Calculated properties

am-InGaZnO4, O atom (bonded to 1 In and 2 Zn at 1.89 to 2.05 Å), defect-free, quenched sample 1 by LAK on r²SCAN geometries (remark: such values missed their lab check; a learned potential made the glass; the sign means little, as η is near 1) → C_Q(¹⁷O) -4.92 MHz